Within PBEsol, Ca2SnO4 in I4/mmm is found to have a harmonic average of the effective mass of holes over crystal directions of 1.238 m₀.
Within PBEsol, BaPd2O4 in P2_1/m is found to have a calculated direct band gap of 0.617 eV.